Calculated properties

## Zr$_{12}$C$_6$As$_2$PSe$_3$ (P$\bar{6}$2m)
BEEF-vdW results
remark: doubtful: it includes the strain energy of another functional's geometry
enthalpy of mixing ΔH$_{mix}$ from the P$\bar{6}$m2 end members Zr$_4$C$_2$PSe and Zr$_4$C$_2$AsSe: 3.001 meV per atom